According to r2SCAN meta-GGA, BaSrNi4Ge2 (P-6m2) has a λ at the reflectance dip of 600 nm and a R at the reflectance dip of 42 %.